## Pt<sub>2</sub>Cu [No. 139], (001) slab, 11.2 Å film
HSE06 results
vacuum work function: 5.9 eV

## SrCuGe [I41md], (110) surface, 7.6 Å film
r2SCAN results
vacuum work function: 3.4 eV

## Nb<sub>2</sub>W<sub>2</sub>Mo [No. 42], (110) slab, 5.2 Å film
AM05 results
vacuum work function: 3.6 eV

## IrB<sub>3</sub> [No. 187], (11-20) slab, 5.8 Å film
PBEsol results
vacuum work function: 5.6 eV

## Hf3Ti2Se8Te2, Sb substituting for Se (site 1 of 8) in a sheet, 1 in 16
optPBE-vdW results
vacuum work function: 5.4 eV

## Ir<sub>2</sub>Ni [No. 62], (001) slab, 11.8 Å film
HSE06 results
vacuum work function: 5.1 eV

## Ba<sub>2</sub>La<sub>4</sub>Sb<sub>3</sub>O<sub>2</sub> [No. 139], (101) slab, 9.7 Å film
WC results
vacuum work function: 1.4 eV

## NbMoCo<sub>4</sub> [No. 164], (10-10) slab, 4.0 Å film
PBEsol results
vacuum work function: 4.3 eV

## Zr2TaSi2 [P4/mbm], (100) surface, 17.1 Å film
r2SCAN results
vacuum work function: 3.7 eV

## stannite copper iron tin sulfide, (100) slab, 8.1 Å film
r2SCAN results
remark: not the ground state
vacuum work function: 5.7 eV

## SrNi<sub>2</sub>In<sub>2</sub>, (001) film, about 10 Å thick (on the ordered crystal's own axes), with Tl for the outermost In
mBEEF results
vacuum work function: 4.1 eV

## Hf<sub>2</sub>Zn [No. 139], (100) slab, 9.6 Å film
PBEsol results
vacuum work function: 3.7 eV